Calculated properties

## 2H-SnS₂, P = 4.5 GPa
PBE+D3(BJ) results
mean atomic volume: 20.3 Å^3/atom

## ordered Ba₀.₅Sr₀.₅Mo₀.₅W₀.₅O₄ [#82]
PET-OMAD-S (machine-learned potential) results
mean atomic volume: 15.4 Å^3/atom